Calculated properties

Zr₂RhAl₃ intermetallic (space group R-3m) was studied in DFT-r2SCAN, where its principal EFG component Vzz at the Al site equals -1.57 ×10²¹ V/m², its quadrupole asymmetry parameter for aluminum equals 0.37, its Al quadrupolar coupling constant CQ (absolute value) equals 5.55 MHz and its position of the highest-frequency peak in the aluminum NQR spectrum equals 1.62 MHz. Within DFT-r2SCAN, Pt₃Bi₂ intermetallic (space group Ibam) is found to have a DOS(EF) of 0.33 per eV per atom. the rubidium silver iron chloride RbAgFe₂Cl₈ (space group C2/m) was studied in r2SCAN+U+rVV10, where its energy above the ground-state hull equals 24 meV atom⁻¹ and its crystallographic density Dx equals 2.88 g/cc. Within r2SCAN shifted to the HSE06 gap, c-sodium tetraselenophosphate is found to have a n∞ of 2.23, a high-frequency dielectric constant ε∞ of 4.98, a refractive index at 589 nm of 2.35, a direct absorption onset at α = 1 μm⁻¹ of 3.27 eV, a computed absorption onset energy minus bandgap of 1.18 eV and a direct absorption onset at α = 10 μm⁻¹ of 3.95 eV. the hafnium zinc silicide HfZnSi (space group Pnma) was studied in DFT-r2SCAN, where its nearest-neighbour bond length d(Zn–Si) equals 2.45 Å and its nearest-neighbour bond length d(Hf–Si) equals 2.74 Å. Within r2SCAN+U, Cu₂NbV₃(PO₄)₆ (space group P1) is found to have an elastic tensor component C11 of 181 GPa, an elastic tensor component C12 of 57.3 GPa, an elastic tensor component C13 of 50.4 GPa, an elastic tensor component C22 of 164 GPa, an elastic tensor component C23 of 55.9 GPa and an elastic tensor component C33 of 111 GPa. Within DFT-r2SCAN, Zr₂Ti₄C₃S₃ (space group C2/c) is found to have a resistivity–mean free path product along the worst axis of 55.3 ×10⁻¹⁶ Ω m². the aluminum neptunium oxide AlNpO₃ (space group R-3c) was studied in r2SCAN+U, where its ΔEf equals -3.50 eV per atom. the rubidium actinium protactinium telluride Rb₃Ac₂PaTe₆ (space group C2/m) was studied in r2SCAN+rVV10, where its computed Eg (with SOC) equals 0.00 eV. Within r2SCAN+rVV10, the potassium strontium indium arsenide KSrInAs₂ (space group C2/m) is found to have an arsenic 4s band centre (filled states only, valence band top at zero) of -9.95 eV, a number of 4p electrons per arsenic atom in filled states of 4.3 and an arsenic 4p band centre (filled states only, valence band top at zero) of -1.63 eV. the lithium dysprosium zirconium sulfide Li₂Dy₂ZrS₆ (space group C2/m) was studied in DFT-HSE06 (remark: 4f levels left out), where its computed band gap Eg equals 2.50 eV. Within DFT-r2SCAN, La₂Au intermetallic (space group Pnma) is found to have a DOS(EF) of 0.89 per eV per atom. the cesium lanthanum telluride CsLaTe₂ (space group P6₃/mmc) was studied in r2SCAN+rVV10, where its ΔEf equals -1.76 eV per atom. Within r2SCAN+U, the copper manganese oxide Cu₇Mn₁₁O₂₄ (space group P1) is found to have a ΔEf of -1.59 eV per atom. C₆H₂Ag₂N₂O₄ (space group P4₃) was studied in r2SCAN+rVV10 shifted to the HSE06 gap, where its real part of the refractive index at 589 nm with the electric field perpendicular to c equals 2.17 and its c-axis refractive index at 589 nm equals 1.88. Within DFT-r2SCAN, La₂Al₂GeS₈ (space group Cmc2₁) is found to have an energy separation ΔE to the next valence band of 0.33 eV.